[LAK on r2SCAN geometries] InGaZnO4 (amorphous, low density, 5.53 g/cm³), In atom (bonded to 4 O; to 6 O without the defect; 2.31 Å from the defect) at an O vacancy holding one H (charge -1; as H on metal; the missing O was bonded to 3 In and 1 Ga; nearest metals Zn at 1.4 Å, In at 1.8 Å, In at 2.3 Å, Ga at 3.0 Å and Ga at 3.5 Å) (remark: such values missed their lab check, which had only other elements; a learned potential made the glass; metals trap two of the electrons, and in HSE06 such forms are almost never as stable as charge +1; includes a lasting rearrangement of the glass): ¹¹⁵In nuclear quadrupole coupling constant (C_Q) = -173 MHz